According to HSE06, Sc2InAl3N6 [P-3m1] ((0001)-plane biaxial strain: +1.6%) has a calculated minimum direct band gap of 3.355 eV, an E_strained − E_unstrained of 8.707 meV/atom and an average in-plane stress (tensile positive) of 8.755 GPa.

At the r2SCAN level, Ni2Ag3 [R-3m] shows a density of 9.975 g/cc, a mean NN distance of 2.687 angstrom, a lattice parameter along the a axis of 2.760 angstrom, a c-axis length of 33.39 angstrom and a mean distance between the nickel site and the 12 closest atoms of 2.724 angstrom.